amorphous InGaZnO4 containing an H_i defect, mean over samples; DD-PBE0 + transition-state theory with r2SCAN prefactors (remark: a learned potential made the glass; the activation energy is too high, to judge by measurements); activation energy for defect diffusion (charge +1, 100–400 °C): 1.32 eV
hydrogen interstitial defect in a-In-Zn-O, In/Zn = 1/3, sample #7, 153 atoms; HSE06 (relaxed in HSE06) + transition-state theory with r2SCAN prefactors (remark: a learned potential made the glass; the activation energy is too high, to judge by measurements; the highest saddle's energy is only estimated); activation energy for defect diffusion (charge +1, 100–400 °C): 1.31 eV; base-10 logarithm of the diffusivity prefactor D0 in cm²/s in the +1 charge state, 100–400 °C: -0.4
O-vacancy defect in a-In-Ga-Zn-O of metal composition In:Ga:Zn = 3:1:1 (atomic), sample #2, 168 atoms; HISS + transition-state theory with r2SCAN prefactors (remark: a learned potential made the glass; not checked against measurements); activation energy for defect diffusion (charge +2, 100–400 °C): 1.60 eV; base-10 logarithm of the diffusivity prefactor D0 in cm²/s in the +2 charge state, 100–400 °C: -1.4
O-vacancy defect in a-In-Ga-Zn-O of metal composition In:Ga:Zn = 1:2:1 (atomic), sample #3, 171 atoms; HISS + transition-state theory with r2SCAN prefactors (remark: a learned potential made the glass; not checked against measurements; the highest saddle's energy is only estimated; corrected for the glass's own relaxation); activation energy for defect diffusion (charge +2, 100–400 °C): 1.76 eV; base-10 logarithm of the diffusivity prefactor D0 in cm²/s in the +2 charge state, 100–400 °C: -1.5
amorphous In2O3 containing an H_i defect, sample #2, 180 atoms; HISS + transition-state theory with r2SCAN prefactors (remark: a learned potential made the glass; the activation energy is too high, to judge by measurements); activation energy for defect diffusion (charge +1, 100–400 °C): 1.24 eV; base-10 logarithm of the diffusivity prefactor D0 in cm²/s in the +1 charge state, 100–400 °C: -1.8
O-vacancy defect in a-In-Ga-Zn-O of metal composition In:Ga:Zn = 1:1:2 (atomic), mean over samples; HSE06 (relaxed in HSE06) + transition-state theory with r2SCAN prefactors (remark: a learned potential made the glass; not checked against measurements); activation energy for defect diffusion (charge +2, 100–400 °C): 1.22 eV
amorphous indium gallium zinc oxide (In:Ga:Zn = 2:1:2 in atomic ratio) with interstitial hydrogen, sample #3, 161 atoms; r2SCAN + transition-state theory (remark: a learned potential made the glass; the activation energy is too high, to judge by measurements); activation energy for defect diffusion (charge +1, 100–400 °C): 0.94 eV; base-10 logarithm of the diffusivity prefactor D0 in cm²/s in the +1 charge state, 100–400 °C: -2.6
hydrogen interstitial defect in a-In-Zn-O, In/Zn = 1/2, mean over samples; DD-PBE0 + transition-state theory with r2SCAN prefactors (remark: a learned potential made the glass; the activation energy is too high, to judge by measurements); activation energy for defect diffusion (charge +1, 100–400 °C): 1.26 eV
hydrogen interstitial defect in a-In-Ga-O, In/Ga = 1/1, sample #1, 180 atoms; HSE06 + transition-state theory with r2SCAN prefactors (remark: a learned potential made the glass; the activation energy is too high, to judge by measurements); activation energy for defect diffusion (charge +1, 100–400 °C): 1.40 eV; base-10 logarithm of the diffusivity prefactor D0 in cm²/s in the +1 charge state, 100–400 °C: -1.4
interstitial H in amorphous In-Ga-Zn oxide (In:Ga:Zn = 2:3:1), 174-atom sample no. 3; HSE06 + transition-state theory with r2SCAN prefactors (remark: a learned potential made the glass; the activation energy is too high, to judge by measurements); activation energy for defect diffusion (charge +1, 100–400 °C): 1.11 eV; base-10 logarithm of the diffusivity prefactor D0 in cm²/s in the +1 charge state, 100–400 °C: -1.8
an O vacancy in amorphous In-Ga-Zn oxide (In:Ga:Zn = 5:1:6), 162-atom sample no. 2; DD-PBE0 + transition-state theory with r2SCAN prefactors (remark: a learned potential made the glass; not checked against measurements; corrected for the glass's own relaxation); activation energy for defect diffusion (charge +2, 100–400 °C): 1.54 eV; base-10 logarithm of the diffusivity prefactor D0 in cm²/s in the +2 charge state, 100–400 °C: 0.0
hydrogen interstitial defect in a-Ga-Zn-O, Ga/Zn = 1/1, sample #8, 162 atoms; HISS + transition-state theory with r2SCAN prefactors (remark: a learned potential made the glass; the activation energy is too high, to judge by measurements); activation energy for defect diffusion (charge +1, 100–400 °C): 1.34 eV; base-10 logarithm of the diffusivity prefactor D0 in cm²/s in the +1 charge state, 100–400 °C: -0.9